Calculated properties

[transition-state theory on r2SCAN+rVV10 (no better than guessing on published processes)] bare TiN(100) versus amorphous Al2O3 with 7.2 OH per nm², initial uptake of dicarbonyl(methylcyclopentadienyl)(nitrosyl)molybdenum after the inhibitor bis(dimethylamino)dimethylsilane (100 Pa; a full layer wherever it stays), precursor at 10 Pa (remark: this method missed its lab check on sticking probabilities; first steps on ideal surfaces, not a film's selectivity; one patch of a glass that a learned potential made; the limits are for a further step that takes 1 s or no time; the slab has a lower form; this approach missed its lab check on selectivity; uptake on TiN(100) is rough): lower limit of log10 of the uptake rate on TiN(100) over that on Al2O3 (150 °C) = 21.5, upper limit of log10 of the uptake rate on TiN(100) over that on Al2O3 (150 °C) = 23.6
[r2SCAN+rVV10//rev-vdW-DF2] reaction NiCp2* → Ni(Cp)* + (Cp)* on Ni/Si-terminated NiSi(111) precovered with 1.9 (Cp) per nm², surface cell area 1.54 nm² (remark: the same calculation in rev-vdW-DF2 missed its lab check on clean surfaces' barriers; any barrier to entering the layer is left out; DFT didn't follow the whole path): energy of the transition state relative to the gas-phase reactant = -0.20 eV
[r2SCAN+rVV10] (0001)-oriented 4H-SiC with all top-layer Si atoms capped 1:1 by H, surface Si atom (bonded to 3 C, and to O of the adsorbate; level with the adsorbate-free surface's top heavy atom) beside reacted N2O (split into N2 (with no bond to the surface) and OH (with H from the slab, on Si)), adsorbed at a surface density of 1.02 × 10¹⁴ per cm² (remark: other products may be lower): shortest bond length Si-C = 1.87 Å, longest bond length Si-C = 1.88 Å, bond length Si-O (to the adsorbate) = 1.64 Å
[optB88-vdW//rev-vdW-DF2] AlHI2* → AlHI* + I* on Al/Ir-terminated IrAl(110) (remark: the same calculation in rev-vdW-DF2 missed its lab check; the barrier may be too low, as DFT didn't follow the whole path): energy of the transition state relative to the gas-phase reactant = -2.94 eV
[r2SCAN+rVV10] P21/c ZrO2 co-doped with 12.5% Y and 6.25% Ti on the cation sublattice, charge-compensated by vacancies on 3.12% of O sites, cell and ions relaxed to zero stress, single Zr26Y4Ti2O62 SQS cell: mean Born effective charge of Y = 4.00 e, mean Born effective charge of Zr = 5.24 e, mean Born effective charge of Ti = 4.85 e, mean Born effective charge of O = -2.61 e
[PBEsol] cubic ruthenium monoaluminide (RuAl) (space group Pm-3m, No. 221), step along [010] on the Al-terminated (100) surface, (401) vicinal model, 11.9 Å terrace width, non-reconstructed one-layer step, energetically preferred edge termination in PBEsol halfway between the chemical potential limits, 6-coordinate Al as its lowest-coordinated atom, aluminum surplus of 0.5 atoms per edge repeat referenced to crystal and terraces: lowering of the step energy by relaxation (per period) = -107 meV, number of missing neighbours per period (within 3.09 Å, beyond the terraces') = 6, step period = 2.98 Å, step height = 2.98 Å
[LDA] polar orthorhombic (Pca2_1) Hf0.5Zr0.5O2, La on 3.12% of cation sites, Y on 3.12% of cation sites, compensating O vacancies on 1.56% of O sites, zero external stress, one Hf15Zr15LaYO63 SQS supercell, one domain, index 1 for the long axis and 3 for the polar axis, pointing along P relative to fluorite (remark: not checked against measurements): piezoelectric constant d33 = -3.5 pm/V, piezoelectric constant d31 = -0.3 pm/V, piezoelectric constant d32 = -3.1 pm/V, piezoelectric constant d15 = -1.5 pm/V, piezoelectric constant d24 = 8.1 pm/V, piezoelectric constant d33,f of a clamped film (along c) = -4.64 pm/V
[r2SCAN] orthorhombic ruthenium silicide (Ru2Si) (space group Pnma, No. 62), Si_Ru-V_Ru pair (remark: not checked against measurements; a lower path may exist): migration volume (along b) = 1.7 Å³, Vineyard attempt frequency (along b) = 6.0 THz, magnitude of the saddle's imaginary frequency (along b) = 2.4 THz
[r2SCAN+rVV10] Si(100)-(2×1), with one Cl on each dimer atom, etch step Cl2(g) → Cl (on the site's neighbour Si) + Cl (on the site's own Si), with the surface's Si-Si (the named bond) parted (the first reaction of Cl2 near the Si-Si dimer bond of (*O)(*Si)(*SiCl)SiCl; O inserted in one of its back bonds), 1.18 nm² cell (remark: this method missed its lab check on barriers; another bond may react more easily): activation barrier (from the adsorbed state) = 0.58 eV, transition-state energy (relative to the separated reactants) = 0.37 eV, reverse barrier = 2.74 eV, overall barrier (largest rise from any state to a later one) = 0.58 eV
[r2SCAN-D4//ωB97X-D3(BJ)] GeCl4 + HI → GeCl3I + HCl (gas-phase protonolysis): reaction enthalpy at 298 K = -7.0 kJ/mol
[LAK ΔSCF on r2SCAN geometries] amorphous phase of In-Ga-Zn-O with 1:1:4 cation stoichiometry, O atom (neighbours Ga at 1.87 Å (which has 4 O), Zn at 1.92 Å (4 O), Zn at 2.05 Å (4 O), In at 2.27 Å (6 O); 3.22 Å from the defect) at interstitial H (charge -1; as H on metal; nearest metals Ga at 1.5 Å, In at 2.3 Å, Zn at 2.5 Å, Zn at 2.5 Å and Zn at 3.1 Å) (remark: not checked against measurements; a learned potential made the glass; usually not the lowest form at this charge; includes a lasting rearrangement of the glass; without the cell's charged background, about 0.2 eV higher per unit of positive charge): core-level O 1s binding-energy shift (relative to its element's mean in the defect-free film) = 0.46 eV
[ωB97X-D3(BJ)] saddle point for the gas-phase AlF3 + Si2H6 → Al(SiH3)F2 + SiH3F silylation reaction, on the singlet potential energy surface: Al-F distance (breaking bond) = 1.78 Å, Al-F Mayer bond order (breaking bond) = 0.62, Si-Si distance (breaking bond) = 2.71 Å, Si-Si Mayer bond order (breaking bond) = 0.55, Al-Si distance (forming bond) = 2.48 Å, Al-Si Mayer bond order (forming bond) = 0.55
[HSE06 on r2SCAN geometries] InGaZnO4 (amorphous, low density, 5.53 g/cm³), O atom (bonded to 2 In, 1 Ga and 1 Zn; 3.58 Å from the defect) at interstitial H (charge -1; as a hydroxyl; nearest metals Zn at 2.4 Å, Ga at 2.5 Å, In at 2.5 Å, In at 2.8 Å and Ga at 3.2 Å) (remark: such values missed their lab check; a learned potential made the glass; metals trap two of the electrons, and in HSE06 such forms are almost never as stable as charge +1; includes a lasting rearrangement of the glass; the sign means little, as η is near 1): quadrupole coupling C_Q of ¹⁷O = -2.22 MHz
[r2SCAN+rVV10 + SOC] substitutional defect Sc_Mo in an unsupported 2H-MoS2 sheet one monolayer thick (remark: such values missed their lab check): transition level above valence band (+1/0) = -0.19 eV, transition level below conduction band (+1/0) = 1.91 eV, transition level relative to the vacuum level (+1/0) = -6.31 eV, transition level above valence band (0/-1) = 0.73 eV, transition level below conduction band (0/-1) = 0.99 eV, transition level relative to the vacuum level (0/-1) = -5.39 eV
[r2SCAN+rVV10] bare Ru(0001), surface Ru atom (bonded to 9 Ru, and to N and Si of the adsorbate; level with the adsorbate-free surface's top heavy atom) beside reacted SiH3(NEt2) (split into C4H10NSi (on Ru) and 3 × H (on Ru)), coverage 0.99 per nm² (remark: other products may be lower): shortest bond length Ru-Ru = 2.60 Å, longest bond length Ru-Ru = 2.75 Å, bond length Ru-N (to the adsorbate) = 2.22 Å, bond length Ru-Si (to the adsorbate) = 2.67 Å
[ωB97M-V//ωB97X-D3(BJ)] gas-phase ion-pair formation e⁻ + pyrrolidine → NC4H8⁺ (rearranged) + H⁻ + e⁻ (remark: not checked against measurements): thermochemical threshold energy at 0 K = 8.26 eV
[optB88-vdW//rev-vdW-DF2] reaction AlH(acac)* → Al(acac)* + H* on Al/Ni-terminated NiAl(110), acac: acetylacetonate (remark: this method puts whole depositions too far uphill): reaction energy (each species adsorbed separately) = -0.01 eV
[LAK] orthorhombic La-Tl compound La3Tl5 (space group Cmcm, No. 63), r²SCAN geometry, b < a < c setting: ballistic conductance per area (across the (001) plane) = 0.243 ×10¹⁵ S/m², ballistic conductance per area (across the (100) plane) = 0.247 ×10¹⁵ S/m², ballistic conductance per area (across the (010) plane) = 0.211 ×10¹⁵ S/m², ballistic conductance per area (across the (110) plane) = 0.227 ×10¹⁵ S/m², ballistic conductance per area (across the (101) plane) = 0.241 ×10¹⁵ S/m², ballistic conductance per area (across the (011) plane) = 0.238 ×10¹⁵ S/m²
[HSE06] silicon dangling bond back-bonded to three silicon atoms near the interface of Si2N2O with Si(001), Si side, 1.0 Å from interface 2, Fermi level at the top of the Si valence band, w.r.t. H2 molecules (remark: one site in one model; not checked against measurements): formation energy from the H-passivated site (charge +1) = 1.05 eV, formation energy from the H-passivated site (charge 0) = 1.02 eV, formation energy from the H-passivated site (charge -1) = 1.95 eV
[r2SCAN] ZrO2:(Gd,Nb) in the polar Pca2₁ phase, on 3.12% and 3.12% of cation sites respectively, zero external stress, one Zr30GdNbO64 SQS supercell, one domain, index 1 for the long axis and 3 for the polar axis, pointing along P relative to fluorite (remark: not checked against measurements): piezoelectric constant d33 = -2.0 pm/V, piezoelectric constant d31 = -4.8 pm/V, piezoelectric constant d32 = -2.9 pm/V, piezoelectric constant d15 = -4.1 pm/V, piezoelectric constant d24 = 9.3 pm/V, piezoelectric constant d33,f of a clamped film (along c) = -4.25 pm/V
[rev-vdW-DF2] OH/H2O-terminated AlN(0001) (3:1 ratio, all surface Al atoms capped), band of the torsion of OH bonded to Al (mixed with the torsion of OH2 bonded to Al; one mode per cell), cell area 1.0 nm² (remark: the slab has an unscreened polarization field): harmonic wavenumber = 642 cm-1
[ωB97M-V//ωB97X-D3(BJ)] gas-phase dissociative electron attachment e⁻ + Si(allyl)Cl3 → SiCl3⁻ + allyl (remark: not checked against measurements): thermochemical threshold energy at 0 K = 0.34 eV
[ωB97M(2) with measured sublimation enthalpies and rev-vdW-DF2's formation energy of the solid] reaction 11/2 [Al(N(CH3)2)3]2(g) + 2 TaF5(g) → Ta2Al(s) + 10 Al(N(CH3)2)2F(g) + 13 CH3NCH2(g) + 13/2 H2(g) (remark: the same calculation in ωB97M-V missed its lab check): reaction enthalpy at 298 K = 25.56 eV
[PBEsol] cubic iridium (Ir) (space group Fm-3m, No. 225), vacancy, larger supercell with 256 lattice sites (remark: the same calculation in r2SCAN missed its lab check on diffusion in compounds, but not in pure metals): migration barrier = 2.84 eV